Computed values

* NH₄ZnBP₂O₈ [P1̄, triclinic]: r²SCAN second-order elastic constant C44 27.0 GPa, second-order elastic constant C55 44.0 GPa, second-order elastic constant C66 11.7 GPa, second-order elastic constant C14 0.3 GPa, second-order elastic constant C15 -7.8 GPa, second-order elastic constant C16 9.0 GPa